Computed values

Q: What does DFT-HSE06 give for orthorhombic Ag2ZnAlF7 in Imma?
A: The calculated lowest direct bandgap is 3.92 eV.

Q: What does DFT-HSE06 give for SrBr2 in P-3m1?
A: The calculated lowest direct bandgap is 5.51 eV and the calculated band-gap energy (incl. SOC) is 5.42 eV.

Task: estimate the DFT-HSE06 result for orthorhombic Ca2AgIO6 in Pnnm.
Answer: calculated lowest direct bandgap 3.53 eV, calculated band-gap energy (incl. SOC) 3.29 eV, density 4.84 g/cm^3 and formation energy with respect to competing phases -3 meV atom⁻¹

Task: estimate the DFT-HSE06 result for hexagonal RbTaO3 in P63/mmc.
Answer: calculated lowest direct bandgap 3.75 eV

Task: estimate the DFT-HSE06 result for zircon ThGeO4.
Answer: calculated lowest direct bandgap 5.99 eV and calculated band-gap energy (incl. SOC) 5.73 eV

Q: What does DFT-HSE06 give for BeCO3 in R-3c?
A: The calculated lowest direct bandgap is 6.79 eV.

Q: What does DFT-r2SCAN give for orthorhombic DyTm3O6 in Ibca (remark: 4f levels left out)?
A: The calculated lowest direct bandgap is 4.57 eV.

Task: estimate the DFT-HSE06 result for NaSbO2(OH)2 in P21/c.
Answer: calculated lowest direct bandgap 3.83 eV

Q: What does DFT-HSE06 give for tetragonal CaZr(PO4)2 in I-4m2?
A: The calculated lowest direct bandgap is 5.96 eV.

Task: estimate the DFT-HSE06 result for monoclinic Al3BN4 in Cm.
Answer: calculated lowest direct bandgap 5.29 eV

Q: What does HSEsol give for monoclinic Bi4Se5S in C2/m?
A: The calculated lowest direct bandgap is 0.69 eV, the density is 7.10 g/cm^3 and the formation energy with respect to competing phases is 80 meV atom⁻¹.

Task: estimate the DFT-HSE06 result for BiSbSe2S in P-6m2.
Answer: calculated lowest direct bandgap 0.99 eV and calculated band-gap energy (incl. SOC) 0.59 eV

Task: estimate the DFT-HSE06 result for Li10Mg9Ta4O24 in P1.
Answer: calculated lowest direct bandgap 5.88 eV

Task: estimate the HSEsol result for orthorhombic CsAgTe in Cmcm.
Answer: calculated lowest direct bandgap 2.79 eV, calculated band-gap energy (incl. SOC) 2.40 eV, density 4.94 g/cm^3 and formation energy with respect to competing phases 79 meV atom⁻¹

Task: estimate the DFT-HSE06 result for CdGeN2 in I-42d.
Answer: calculated lowest direct bandgap 2.03 eV and calculated band-gap energy (incl. SOC) 2.03 eV

Q: What does DFT-HSE06 give for tetragonal Rb2MgO2 in P42/mbc?
A: The calculated lowest direct bandgap is 2.61 eV, the calculated band-gap energy (incl. SOC) is 2.61 eV, the density is 2.82 g/cm^3 and the formation energy with respect to competing phases is 100 meV atom⁻¹.